## a Si dangling bond (backed by one Ge, one O and one Si) near the interface of HfO2/SiO2 on Si0.5Ge0.5(001) strained to Si, 0.4 Å into the Si0.5Ge0.5 from interface 4, the lower (001) face of Si0.5Ge0.5 against SiO2, total charge -1, reaction: Si-H + H in a bond of the channel → bare Si + H2
r²SCAN results
remark: one path at one site in one model; the bonds that change differ from those named; the same calculation in HSE06 missed its lab check
energy of the initial state relative to the neutral dangling bond alone, H2 in the gas and an electron at the conduction edge of Si0.5Ge0.5: -0.92 eV
energy of the transition state relative to the neutral dangling bond alone, H2 in the gas and an electron at the conduction edge of Si0.5Ge0.5: 0.48 eV
energy of the final state relative to the neutral dangling bond alone, H2 in the gas and an electron at the conduction edge of Si0.5Ge0.5: -0.06 eV